Simulation summary

compound & space group & case & method & lowest optical phonon at the zone centre (negative if imaginary) [cm⁻¹] \\
\hline
Ag1 Cd2 Fe1 & P4/mmm & (001) plane strained biaxially by +3% & GGA-PBEsol & 89.04 \\